First-principles data

With r²SCAN, we obtain for Mg3ZnIn8S16 (P2/m, no. 10) a V/N of 22 Å³/atom.
With r²SCAN, we obtain for Zn8In3Ga5O20 (P63/mmc, no. 194) a V/N of 11 Å³/atom.
Calculations on TiCuH (P4/nmm, no. 129) with r2SCAN+rVV10 yield a V/N of 10 Å³/atom.
With r2SCAN+rVV10, we obtain for MgCdHfS4 (Imma) a V/N of 22 Å³/atom.
Calculations on CsRbSi2Te4 (Fmm2, no. 42) with r²SCAN yield a V/N of 44 Å³/atom.
With r2SCAN+rVV10, we obtain for CaBiN (Cmcm, no. 63) a V/N of 22 Å³/atom.
Calculations on BaCu7HgIn7O16 (C2/m, no. 12) with HSE yield a V/N of 15 Å³/atom.
With r²SCAN, we obtain for Ti5Os4 (P-3m1, no. 164) a V/N of 15 Å³/atom.